Computed values

Calculations on ZrTiPd [P4/nmm] (-0.8% biaxial strain in the (001) plane) with r2SCAN yield a cell volume per atom of 17.9 Å3/atom.
With PBEsol, we obtain for CaCuIrZn [R3m, rhombohedral] a cell volume per atom of 19.1 Å3/atom.